HSE06 on r2SCAN+rVV10 geometries run on bilayer of H-MoSeTe (Se-Mo-Te from the bottom) on H-MoSeTe (Te-Mo-Se from the bottom) in AbA BcB stacking, sites lettered from the bottom, anions in capitals (remark: not checked against measurements) finished: energy splitting of the two highest occupied bands at K = 68 meV, average electrostatic potential at the top-layer atoms relative to the bottom-layer atoms = -64.3 mV